Simulation summary

r2SCAN+rVV10 run on KLiSe (P4/nmm) finished: formation energy = -1.42 eV per atom